Simulation summary

| Formula | Symmetry | Case | Functional | Density of states within about 0.4 eV of the Fermi level [states/eV per atom] |
|---|---|---|---|---|
| HfTi₂N₃ | P1̄ | neutral Hᵢ defect, 24-atom simulation cell | HSE | 0.310 |